r²SCAN+rVV10 gives C₁₄H₁₄Cl₂N₂O₄Zn (space group C2/c, #15) a hole mass (along b) of 1.2 m_e and a hole mass (at 21° from [101]) of 35 m_e.
r²SCAN+rVV10 predicts that C₇H₃ClN₄ (space group P2₁/c, #14) has a hole mass (at 18° from [101]) of 1.5 m_e, a hole mass (along b) of 3.7 m_e and a hole mass (at 22° from a) of 13 m_e.
DFT (r2SCAN) gives Cs₃GdSb₂O₆ (space group P-3m1, #164) a hole mass (in the ab plane) of 0.97 m_e and a hole mass (along c) of 1.7 m_e.
r²SCAN+U+rVV10 predicts that CsPmMnBr₆ (space group P312, #149) has a hole mass (in the ab plane) of 7.0 m_e and a hole mass (along c) of 9.6 m_e.
DFT (r2SCAN) predicts that Sr2GaSbS5 (space group Cmc21) has a hole mass (along a) of 0.47 m_e, a hole mass (along c) of 0.86 m_e and a hole mass (along b) of 7.4 m_e.
DFT (r2SCAN) predicts that Ba₃Bi₂PuO₉ (space group P-3m1, #164) has a hole mass (in the ab plane) of 0.69 m_e and a hole mass (along c) of 3.1 m_e.
DFT (r2SCAN) gives AgBiS2 (space group C2/c) a hole mass (at 14° from [101]) of 0.33 m_e, a hole mass (along b) of 1.0 m_e and a hole mass (at 17° from [10−1]) of 1.2 m_e.
r²SCAN+rVV10 gives C₇H₆ClNS (space group P-1, #2) a hole mass (at 17° from [1−10]) of 7.0 m_e and a hole mass (at 4° from [110]) of 8.7 m_e.
r²SCAN+rVV10 predicts that K₂SrAsS₄ (space group P1, #1) has a hole mass (at 5° from [10−1]) of 2.0 m_e, a hole mass (at 7° from b) of 4.8 m_e and a hole mass (at 16° from [1−11]) of 11 m_e.
r²SCAN+rVV10 gives K₂NpGeTe₄ (space group P2/m, #10) a hole mass (along a) of 0.54 m_e, a hole mass (along b) of 1.2 m_e and a hole mass (normal to the ab plane) of 12 m_e.
r²SCAN+rVV10 gives alphaII-VO(PO₄) a hole mass (in the ab plane) of 10 m_e and a hole mass (along c) of 5.4 m_e.
DFT (r2SCAN) gives BaLa₂PtO₅ (space group P4/mbm, #127) a hole mass (in the ab plane) of 4.2 m_e and a hole mass (along c) of 1.4 m_e.
DFT (r2SCAN) predicts that TlAgPbF₆ (space group P4₂nm, #102) has a hole mass (in the ab plane) of 4.5 m_e and a hole mass (along c) of 41 m_e.
r²SCAN+U predicts that Cs₃BaMn₂F₉ (space group P-3m1, #164) has a hole mass (in the ab plane) of 38 m_e.
r²SCAN+rVV10 predicts that Na₃NbBr₇ (space group Cm, #8) has a hole mass (along a) of 3.0 m_e and a hole mass (along b) of 5.9 m_e.
DFT (r2SCAN) gives BaBe₈As₆ (space group R-3, #148) a hole mass (in the ab plane) of 0.32 m_e and a hole mass (along c) of 0.91 m_e.